Calculated properties

unsupported (001) nanosheet comprising 6 cationic layers of t-Hf0.5Zr0.5O2 (P42/nmc), indexed on a 3.6 × 3.6 × 5.2 Å cell, Hf and Zr in alternate planes, in-plane lattice relaxed, with areas as cut, bare by LDA on r2SCAN+rVV10 geometries (remark: not checked against measurements) → ΔE_bulk of the parent phase relative to the m-phase (P21/c) 84.5 meV per cation
a free-standing (112) film of 8 cation layers cut from tetragonal (P42/nmc) HfO2, indexed on a 3.6 × 3.6 × 5.2 Å cell, with 3 × (O replaced by 2 F) on each face per 36 Å² cell by PBEsol on r2SCAN+rVV10 geometries (remark: not checked against measurements) → ΔE_bulk of the parent phase relative to the m-phase (P21/c) 134.8 meV per cation
substrate-free ZrO2 film with a thickness of 6 cation layers, cut parallel to the (001) plane of the polar Pca21 crystal, polar axis: c, cell: 1x2 (53 Å²), positive face: F⁻ added, negative face: F replaces O, 1 of each per cell by one-shot HSE06 on r2SCAN+rVV10 orbitals and geometries (remark: not checked against measurements) → ΔE_bulk of the parent phase relative to the m-phase (P21/c) 62.4 meV per cation